Computed values

| Compound | System | Theory | Remark | Lower bound on log10 of the ratio of uptake rates, Ru(0001) to HfO2, at 150 °C | Lower bound on log10 of the ratio of uptake rates, Ru(0001) to HfO2, at 250 °C | Upper limit of the log10 uptake-rate ratio Ru(0001)/HfO2 at 150 °C | Upper limit of the log10 uptake-rate ratio Ru(0001)/HfO2 at 250 °C |
|---|---|---|---|---|---|---|---|
| clean Ru(0001) vs. amorphous HfO2 with 6.7 OH/nm² | initial uptake of HfCl4 after the inhibitor (dimethylamino)trimethylsilane (100 Pa; a full layer wherever it stays), precursor at 10 Pa | transition-state theory on rev-vdW-DF2//r2SCAN+rVV10 (no better than guessing on published processes) | this method missed its lab check on sticking probabilities; first steps on ideal surfaces, not a film's selectivity; one patch of a glass that a learned potential made; the limits are for a further step that takes 1 s or no time; this approach missed its lab check on selectivity; uptake on HfO2 may be too high; uptake on Ru(0001) is rough | -8.9 | -6.8 | -3.3 | -2.2 |